Calculated properties

At the mBJ level, GeO4PbRb2 (space group C2) (using the Cs2PbGeO4 cell parameters) (remark: doubtful) shows a hole mass (harmonic mean over directions) of 7.699 m_e.

According to DFT (r2SCAN), AlAs2Ga2P (space group P3m1) has a lowest optical phonon at the zone centre (negative if imaginary) of 60.91 cm⁻¹.

According to DFT-PBEsol, Na2NbO6Ta (space group R3) (remark: doubtful) has a hole mass (harmonic mean over directions) of 4.653 m_e.

At the DFT-PBEsol level, Cr3MnSi4 (space group R3) shows a density of states within about 0.2 eV of the Fermi level of 0.930 states/eV per atom, a spin polarisation near the Fermi level of 10.05 % and a largest spin moment on one atom of 0.969 μB.

At the DFT (LDA) level, CsI6RbSn (space group F-43m) (remark: doubtful: it includes the strain energy of another functional's geometry) shows a formation energy of -1.23 eV per atom.

According to DFT-PBEsol, AlGaNP (space group Pmm2) ((001) in-plane biaxial strain of -1%) has an energy relative to the unstrained cell of 1.714 meV/atom and a mean in-plane stress, positive in tension of -1.738 GPa.

At the PET-OMat-S (machine-learned potential) level, C2NbTa (space group Pmma) shows a lowest optical phonon at the zone centre (negative if imaginary) of 26.78 cm⁻¹.

According to PET-OMAD-S (machine-learned potential), CdMgSSe (space group P3m1) has a lowest optical phonon at the zone centre (negative if imaginary) of 30.28 cm⁻¹.

At the PBE+D3(BJ) level, Al6GaInN8 (space group Pm) (remark: doubtful: it includes the strain energy of another functional's geometry) shows a formation energy of -1.18 eV per atom.

At the PET-OMat-S (machine-learned potential) level, MgB2CGe (space group Pmn21) (remark: without LO-TO splitting) shows a highest zone-center phonon of 1145 cm⁻¹.

At the DFT-PBE level, CoMnNi (space group P3m1) (using the CoPtNi cell parameters) shows a magnetic moment of 1.86 μB per atom.

According to PW91, Ga2SeTe3Tl2 (space group Fmm2) (remark: doubtful: it includes the strain energy of another functional's geometry) has a formation energy of -0.40 eV per atom.

At the DFT-PBE level, InN4Sc2Y (space group I4/mmm) (remark: doubtful) shows a hole mass (harmonic mean over directions) of 0.535 m_e.

At the PW91 level, BaPbTi2O6 (space group Pmm2) (on the lattice of BaPbZr2O6) shows a theoretical band gap of 1.70 eV.

According to PBE+D3(BJ), Mo4S3Se2Te3 (space group P3m1) has a lattice constant a of 3.305 Å, a lattice constant c of 25.70 Å, a density of 6.970 g/cm³ and a mean distance to the nearest neighbour of 2.543 Å.

According to PET-OMAD-S (machine-learned potential), potassium aluminum molybdate (KAlMo2O8) (space group P-3m1) (at 1.5 GPa) has a volume of 15.1 Å³ per atom.